Computed values

crystal, case, functional, remark, H–H bond distance in the adsorbate [Å]
"H₂ adsorbed on the Cl-precovered (7.7 nm⁻²), Al/Co-terminated CoAl(110) surface", A = 0.91 nm², rev-vdW-DF2, it may split as it lands, 0.75